Computed values

We ran RPBE on the (001) facet of orthorhombic Ti2HfN3 (Immm) (film 9.3 angstroms in thickness) and found that its vacuum work function is 2.89 eV.
When the (001) facet of monoclinic MoFeSi2 (P21) (film 9.4 angstroms in thickness) is calculated with r²SCAN (remark: doubtful), the vacuum work function is 3.84 eV.
Experimentally, the (110) surface of Au (Fm-3m) has a work function of 5.2 eV (fcc, single crystal, (110) face). We ran GGA-PBEsol on the (110) facet of fcc Au (film 4.3 angstroms in thickness) and found that its vacuum work function is 5.19 eV.
We ran GGA-PBE on a nanosheet of TaSe2 and found that its vacuum work function is 5.37 eV.
We ran r²SCAN on a (010)-oriented film of CaSb2 (around 9 Å in thickness) and found that its vacuum work function is 3.88 eV.
When the (110) facet of half-Heusler PtMnSb (film 11.0 angstroms in thickness) is calculated with BLYP, the vacuum work function is 4.26 eV.
When the (010) facet of orthorhombic NiCoSi (Pnma) (film 7.3 angstroms in thickness) is calculated with GGA-PBEsol, the vacuum work function is 5.05 eV.
We ran GGA-PBE on the (001) facet of monoclinic NiCoGeSi (P21) (film 13.6 angstroms in thickness) and found that its vacuum work function is 4.35 eV.
We ran DFT-LDA on the (001) surface of Co2GeSi (P21) (9.0 Å film) and found that its vacuum work function is 4.78 eV.
We ran GGA-PBE on the (001) facet of cubic PdTe2 (Pa-3) (film 13.5 angstroms in thickness) (remark: doubtful: the k-mesh, or the interpolation on it, may be too coarse) and found that its vacuum work function is 4.54 eV.
When the (110) facet of orthorhombic RuOsB4 (Pmm2) (film 4.9 angstroms in thickness) is calculated with GGA-PBE, the vacuum work function is 5.32 eV.
We ran HSE on an As-for-Te substitution (As_Te) (next to 2 Bi and 1 Sb) in a sheet of BiSbSeTe2 (site fraction 1/8) and found that its vacuum work function is 5.46 eV.
When the (110) facet of B2 RhY (film 12.0 angstroms in thickness) is calculated with GGA-PBEsol, the vacuum work function is 3.64 eV.
We ran revPBE on a nanosheet of orthorhombic ordered W0.5Mo0.5Te2 (Pmn21) (1-layer-thick film) and found that its vacuum work function is 4.36 eV.
We ran GGA-PBE on the (11-20) facet of rhombohedral PTaC2 (R3m) (film 12.1 angstroms in thickness) and found that its vacuum work function is 3.64 eV.
We ran GGA-PBEsol on the (110) facet of fluorite-type CuAl2 (film 12.2 angstroms in thickness) and found that its vacuum work function is 4.52 eV.